crystal & case & method & remark & Bader partial charge on the reacting O atom in the transition-state structure [e] & Bader partial charge on the reacting H atom in the transition-state structure [e] & Bader partial charge on the reacting Ru atom in the transition-state structure [e] & Bader partial charge on the reacting C atom in the transition-state structure [e] \\
\hline
a-SiO2 with an OH site density of 4.1 sites/nm² & reaction O-H* + Ru(tmm)(CO)3 → O-Ru(CO)3(tmm·H)* (Ru(tmm)(CO)3 = tricarbonyl(trimethylenemethane)ruthenium) at a full inhibitor layer of HCOOH (bound by HCOOH + OH* → CHO2* + H2O; 4.1 per nm²), less one molecule per cell,, 1.45 nm² cell & r2SCAN+rVV10 & one patch of a glass that a learned potential made; the slab has a lower form & -1.54 & 0.26 & 0.96 & -0.21 \\